DFT results

Zr₃Te (space group No. 221), in the unit cell of Ti₃Te / r2SCAN+SOC / density of states within about 0.2 eV of the Fermi level: 0.976 states/eV per atom
Sc₂CuAgSe₄ (space group No. 8) / MS-B86bl / volume: 22.6 Å³/atom
HfAlS (space group No. 129), in the unit cell of HfGaS / rev-vdW-DF2 / density of states within about 0.2 eV of the Fermi level: 0.350 states/eV per atom
GeSn4C (space group Cm) / r²SCAN (remark: without LO-TO splitting) / top optical phonon: 595 cm-1
Ca2PbSnO6 (space group P21/c) / MACE-MPA-0 (machine-learned potential) / elastic Debye temperature: 443.8 K
AgZnCl₃ (space group No. 36) / rVV10 / energy of formation: -1.01 eV/atom
Zr₈AgAuIn₂ (space group No. 12), (001) plane strained biaxially by +3%, remaining dimensions unchanged / r²SCAN / computed band gap: 0.00 eV
In₂Ga₂AlAs₅ (space group No. 119) / sX-LDA / computed smallest direct gap: 0.772 eV
Pt₂AgAu (space group No. 10), +2% equibiaxial strain in (001) / PET-MAD-S 1.6 (machine-learned potential) / lowest optical phonon at the zone centre (negative if imaginary): 72.12 cm⁻¹
HfNbBN (space group No. 160) / PBEsol+DMFT / largest lasting moment of a d shell in the paramagnet: 0.056 μB / largest instantaneous moment of a d shell: 1.655 μB / mass enhancement of the quasiparticles: 1.044
TiVNi₂Si₄ (space group No. 123) / GGA-PBEsol / net moment: 0.09 μB/atom
LaAlCN₂O₂ (space group No. 156) / HSE / computed smallest direct gap: 4.313 eV
KTlPb₂Cl₆ (space group No. 146) / HSE (remark: without LO-TO splitting) / top optical phonon: 231 cm-1
InAl4Sb2P3 (space group Cm) / r²SCAN / volume: 24.7 Å³/atom
CuAg₂SnSe₄ (space group No. 82) / DFT-LDA / density of states within about 0.2 eV of the Fermi level: 0.553 states/eV per atom
SrPtO₃ (space group No. 186) / PET-MAD-S 1.6 (machine-learned potential) / lowest optical phonon at the zone centre (negative if imaginary): -97.65 cm⁻¹
Li₂BaCaSb₂ (space group No. 164) / GGA-PBEsol / density: 4.457 g/cm³ / mean distance to the nearest neighbour: 2.981 Å / lattice constant a: 4.800 Å / lattice constant c: 8.119 Å / mean distance from the Sb site to its 3 nearest neighbours: 2.803 Å
Mg6InSn (space group P-6m2) / r²SCAN / density of states within about 0.2 eV of the Fermi level: 0.344 states/eV per atom
Mg₂ZnO₃ (space group No. 139) / r²SCAN / lattice constant a: 2.989 Å / lattice constant c: 12.66 Å / density: 4.756 g/cm³ / mean distance to the nearest neighbour: 2.101 Å / shortest distance from Mg to its first shell of neighbours: 2.098 Å / longest distance from Mg to its first shell of neighbours: 2.114 Å
Tl₃TaTe₄ (space group No. 217) / r²SCAN / computed band gap: 1.78 eV
HgInAlTe₄ (space group No. 82) / GGA-PBEsol / mean electron mass: 0.10 m_e
Y₂CSe (space group No. 166) / rev-vdW-DF2 / volume: 19.9 Å³/atom
MgCuO₂ (space group No. 67), -3% [010] uniaxial strain / HSE / lowest optical phonon at the zone centre (negative if imaginary): 144.3 cm⁻¹
HfRu2Ge (space group P4/mmm) / r²SCAN / energy of formation: -0.65 eV/atom